DFT results

Y$_{4}$Fe$_{3}$CoB$_{4}$ (P$\bar{4}$2m, no. 111) | PBEsol | shear modulus: 52 GPa | Young's modulus: 123 GPa